Calculated properties

| Crystal | Symmetry | Case | Functional | Result |
|---|---|---|---|---|
| rutile GeO2 | - | F interstitial (F_i) | DFT-HSE06 | shortest F–Ge bond length, q = +1 1.85 angstrom; shortest F–O bond length, q = -1 2.13 angstrom |
| Ge | - | F substitutional (FGe) | DFT-HSE06 | shortest F–Ge bond length, q = -2 1.83 angstrom; magnitude of the F displacement from its lattice site for defect charge -2 1.38 angstrom; shortest F–Ge bond length, q = -3 1.84 angstrom; magnitude of the F displacement from its lattice site for defect charge -3 1.41 angstrom |
| alpha-GeTe | R3m, #160 | F interstitial (F_i) | r2SCAN+rVV10 | shortest F–Ge bond length, q = +1 1.91 angstrom |
| cristobalite-like GeSe2 | I-42d | F on Se's site | r2SCAN+rVV10 | shortest F–Ge bond length, q = +1 2.01 angstrom; magnitude of the F displacement from its lattice site for defect charge +1 0.97 angstrom; shortest F–Ge bond length, q = 0 1.78 angstrom; magnitude of the F displacement from its lattice site for defect charge 0 0.90 angstrom; shortest F–Ge bond length, q = -1 1.77 angstrom; magnitude of the F displacement from its lattice site for defect charge -1 1.09 angstrom |